Simulation summary

We ran vdW-DF2 on GaGe<sub>3</sub>H<sub>12</sub>N in R3m and found that its effective mass of electrons is 0.45 mₑ. We ran DFT-LDA on B5N2P2As in Imm2 and found that its effective mass of electrons is 0.30 mₑ. We ran GGA-PBEsol on calcium silver telluride (CaAg<sub>2</sub>Te<sub>2</sub>) in P-3m1 and found that its effective mass of electrons is 0.11 mₑ. When MgHg2ZnSe4 in P-42m is calculated with HSE, the effective mass of electrons is 0.10 mₑ. When LuAuO2 in P63/mmc is calculated with PBEsol+U+D3, the effective mass of electrons is 0.54 mₑ. When calcium tin selenide (Ca<sub>2</sub>SnSe<sub>3</sub>) in P-3m1 is calculated with WC, the effective mass of electrons is 0.22 mₑ. We ran SOGGA on Ba<sub>2</sub>Ca<sub>2</sub>O<sub>2</sub>SeTe in P3m1 and found that its effective mass of electrons is 0.32 mₑ. We ran r²SCAN on Al3As2Sb in I-4m2 (remark: doubtful) and found that its effective mass of electrons is 0.34 mₑ.